Computed values

Within PET-OMat-S (machine-learned potential), ordered HgS<sub>0.25</sub>Se<sub>0.75</sub> [P3m1] (on the lattice of Cd4SSe3) is found to have an elastic constant C44 of 12.11 GPa, a Poisson's ratio (Hill average) of 0.377, a longitudinal speed of sound in a polycrystal of 2.998 km/s, a transverse speed of sound in a polycrystal of 1.333 km/s and an elastic Debye temperature of 145.9 K.

Sn<sub>5</sub>C<sub>4</sub>O [Immm] (-3% biaxial strain in the (001) plane) was studied in DFT (PBEsol), where its volume equals 13.2 Å³ per atom.

Within HSE06+D3, C8H20Cu2I2N4S4 [P-1] is found to have a theoretical smallest direct gap of 3.329 eV.

Within vdW-DF-C09, Hf<sub>3</sub>Ta<sub>4</sub>N<sub>7</sub> [C2/m] is found to have a density of states within about 0.4 eV of the Fermi level of 0.292 states/eV per atom.